First-principles data

| Formula | Case | Method | Remark | Initial-state O 1s core-level binding energy shift relative to the O average in the defect-free film [eV] | Initial-state O 1s core-level binding energy shift relative to the same atom in the defect-free structure [eV] |
|---|---|---|---|---|---|
| a-InGaZnO4 at a low density of 5.24 g/cm³ | O atom (bonded to 2 In and 1 Zn; 3.14 Å from the defect) at interstitial H (charge -1; as H on metal; nearest metals Zn at 1.6 Å, Zn at 1.7 Å, Ga at 2.7 Å, Zn at 3.1 Å and In at 3.1 Å) | r2SCAN | not checked against measurements; a learned potential made the glass; usually not the lowest form at this charge; without the cell's charged background, about 0.2 eV higher per unit of positive charge; with the core hole its sign may differ | -0.48 | -0.22 |